- (010) GeI3Tl surface (Pnma), slab thickness = 8.6 Å: sX-LDA CBM depth below vacuum 3.4 eV
- NaHF2 (Pnnm), (001) surface, 10.3 Å film: DFT (PBEsol) CBM depth below vacuum 1.5 eV
- Zr2Sn3Se10 (zirconium tin selenide) (C2/m), isolated sheet, 1-layer slab: HSE12s CBM depth below vacuum 5.2 eV
- (010) CdN2Si surface (Pna2_1), slab thickness = 13.3 Å: SCAN+rVV10 CBM depth below vacuum 4.0 eV
- CoOsF6 (cobalt osmium fluoride) (R-3), (11-20) face, slab thickness = 10.4 Å: r2SCAN+rVV10 CBM depth below vacuum 6.1 eV
- In2S2Se (C2/c), (001) surface, 11.9 Å film: DFT-LDA CBM depth below vacuum 5.4 eV
- S3Se2TeZr3 (Cm), isolated sheet, 1-layer slab: HSE06+D3 CBM depth below vacuum 4.9 eV
- InRhBr6 (indium rhodium bromide) (C2), isolated sheet, thickness of 2 layers: TASK CBM depth below vacuum 4.7 eV
- (11-20) B3InN4 surface (P3m1), slab thickness = 6.9 Å: DFT (PBEsol) CBM depth below vacuum 4.7 eV
- YCuS2 (yttrium copper sulfide) (P2_12_12_1), (001) face, slab thickness = 12.4 Å: HISS CBM depth below vacuum 4.0 eV
- (10-10) ordered Sn0.5Ge0.5 surface (P6_3mc), H-terminated 3.7 Å slab: DFT (PBEsol) CBM depth below vacuum 3.5 eV
- CsPbAs (cesium lead arsenide) (R3m), (010) face, slab thickness = 19.6 Å: DFT-LDA CBM depth below vacuum 2.6 eV